First-principles data

Sr2Pt3ZnSb4 (P-4m2, No. 115) / DFT (r2SCAN) / calculated band gap Eg 0.0 eV
zinc zirconate (R3c, No. 161) / PET-OMat-S (machine-learned potential) / G_Hill 61.52 GPa / Young's modulus E in the Hill approximation 161.0 GPa / single-crystal elastic constant C11 243.4 GPa / single-crystal elastic constant C12 110.0 GPa / single-crystal elastic constant C13 89.18 GPa / single-crystal elastic constant C33 207.4 GPa
C6H14N4O4Te2 (P-1, No. 2) / SevenNet-l3i5+D3(BJ) (machine-learned potential) (remark: doubtful: it relaxed to a cell whose proportions differ from the given one's by over 8%) / V/N 12 Å3/atom
palladium monogermanide (Cmcm, No. 63) / LAK / calculated band gap Eg 0.0 eV
Cd2Sn2SiO8 (C2/m, No. 12), at 7.5 GPa / DFT (r2SCAN) / effective mass of electrons 0.25 m_e
SrPtGa (P2_13, No. 198) / MACE-MPA-0 (machine-learned potential) (remark: without LO-TO splitting) / ω_max(Γ) 203 cm⁻¹
Ag2CdCl4 (C2/m), on the lattice of K2CdCl4 / DFT (r2SCAN) / calculated band gap Eg 2.1 eV
Nb2Mo3Se10 (Cm) / OFR2 / density of states N(E) averaged over approximately EF ± 0.4 eV 0.312 states/eV per atom
WMoSSe2Te (P3m1), -1% biaxial strain in the (0001) plane / DFT (LDA) / calculated band gap Eg 0.0 eV
CrRh3 (Pmmn) / PBEsol+SOC / density of states N(E) averaged over approximately EF ± 0.2 eV 1.067 states/eV per atom
YAg5 (C2/m, No. 12) / DFT (r2SCAN) / average Y-site bond length (12 nearest neighbors) 3.055 Å
Cd3MnS3Se (Amm2) / MACE-MPA-0+D3(BJ) (machine-learned potential) (remark: without LO-TO splitting) / ω_max(Γ) 296 cm⁻¹
MgZn4STe4 (I-4m2), +1.5% uniaxial strain along [110] / SevenNet-0 (machine-learned potential) / V/N 29 Å3/atom
Co3Pt4Cu (P4/mmm) / DFT (r2SCAN) / compression modulus 226 GPa
Al4NP2Sb (Ima2, No. 46) / PET-OMAD-S (machine-learned potential) / G_Hill 37.05 GPa / Young's modulus E in the Hill approximation 96.45 GPa / max. Γ phonon freq. (computed cell) 543.2 cm⁻¹ / configurational energy relative to the ordered Pm structure containing 46% unlike pairs 5.613 meV atom⁻¹ / Voigt-Reuss-Hill Poisson ratio ν_VRH 0.301 / theoretical Vickers hardness (Hv, empirical model) 5.595 GPa
NbW3SSe7 (P3m1, No. 156), at 1.5 GPa / LAK / density of states N(E) averaged over approximately EF ± 0.4 eV 0.211 states/eV per atom